DFT results

Q: What does transition-state theory on HSE06-D3(BJ)//r²SCAN+rVV10 give for the etch step (*O)2SiF2 + HCl(g) → (*O)SiClF2 + *OH (HCl breaking the Si-O back bond; once the site has reacted with 1 HF) on α-cristobalite SiO2(101) with 4.9 NH2 per nm² (1.63 nm² cell) (remark: r2SCAN+rVV10 missed its lab check on barriers; the surface is metastable, as it has a lower form)?
A: The log10 of the rate of crossing the barrier in s⁻¹ (from the gas at 1 Torr, per free site, 250 °C) is -7.9 and the log10 of the rate of crossing the barrier in s⁻¹ (from the gas at 1 Torr, per free site, 600 °C) is -3.9.